reaction H2O* + O* → 2 OH* on Al/Rh-terminated RhAl(110) precovered with 6.9 Al(CH3) per nm², surface cell area 1.01 nm² by harmonic transition-state theory on optB88-vdW//rev-vdW-DF2 (remark: the same calculation in rev-vdW-DF2 missed its lab check on clean surfaces' barriers; the surface itself rearranges; the layer rearranges into a higher form than its reference, and a lower one may exist; an adsorbed state may be short-lived) -> lg(k_rev/s⁻¹) at 300 °C, site-normalised, unit coverages 1.4